formula; system; theory; mean distance to the nearest neighbour [Å]; height between the outermost atoms [Å]; distance from a replaced site to the nearest atom of the rest of the film [Å]
Al₂Cu₃Au₂; (001) film, ≈13-Å-thick layer with the outermost Al substituted by Ga, indices in the ordered crystal's lattice basis; PBEsol; 2.557; 11.13; 2.508